Simulation summary

Calculations on GaAl5P4Sb2 in Cm (lattice parameters set to GaAl5P4As2 values) with PBEsol yield a hole mass (harmonic mean over directions) of 0.312 m_e. With r2SCAN+D3(BJ), we obtain for ordered Cs0.5Rb1.5PBr5 in Pmm2 (under 0.5 GPa pressure) a hole mass (harmonic mean over directions) of 1.597 m_e.